First-principles data

WCo4Al (P-3m1), (10-10) surface, 8.0 Å film
functional: HISS
computed energy gap: 0.00 eV

Pt3Cu (P4/mmm), (110) surface, 9.7 Å film
functional: MEAM (force field)
surface energy γ: 2.11 J/m2